DFT results

SOGGA predicts that TiZr3 [Pmm2] has an atomic volume of 21.0 Å³/atom.